compound & symmetry & case & functional & result \\
\hline
Hf$_2$Ti$_2$C$_3$N & R$\bar{3}$m & - & WC & calculated bandgap energy 0.00 eV \\
BeO & P42/mnm & - & DFT-r2SCAN & electron effective mass m* 0.58 m_0 \\
Y$_2$In$_3$AlN$_6$ & Pmm2 & at a pressure of 4 GPa & DFT-PBEsol & calculated bandgap energy 0.15 eV \\
R8 germanium & R$\bar{3}$ & - & GFN1-xTB (tight binding) & density of states within about 0.2 eV of the Fermi energy 0.094 states/eV per atom \\
Hf$_2$Zr$_2$NbN$_5$ & Cm & - & DFT-PBEsol & density of states within about 0.2 eV of the Fermi energy 0.266 states/eV per atom \\
NiZnPb$_2$ & P$\bar{3}$m1 & - & DFT-PBEsol & lowest q = 0 optical phonon frequency ν$_{opt}$ (minus sign if imaginary) 85.23 cm^-1 \\
CsPbCl$_2$I & Pmmm & - & DFT-PBE & cell parameter a 4.625 Å; lattice constant b 5.623 Å; c-axis lattice parameter 16.37 Å; theoretical density 4.195 g/cm3; average nearest-neighbor distance 3.165 Å \\
BaPbZr$_2$O$_6$ & Cm & - & MACE-MPA-0 (machine-learned potential) & atomic volume 15.3 A^3/atom \\